Simulation summary

Q: What does r2SCAN give for Os$_2$RuNb$_3$Ge$_3$ [Ima2, No. 46]?
A: The crystal density is 11.64 g/cm3, the atomisation energy per atom is 6.31 eV per atom and the electronic density of states at the Fermi level N(E$_F$) is 0.53 per eV per atom.

Task: estimate the r²SCAN+rVV10 result for CoMo$_3$B$_3$ [Cmcm, No. 63].
Answer: magnetization M 0.00 Bohr magnetons per atom

Task: estimate the r2SCAN result for KYP2O6 [P63/mmc].
Answer: E$_{form}$ -2.79 eV per atom

Task: estimate the HSE06 result for Cs$_2$PoF$_6$ [C2/m, No. 12].
Answer: E$_{form}$ -2.61 eV per atom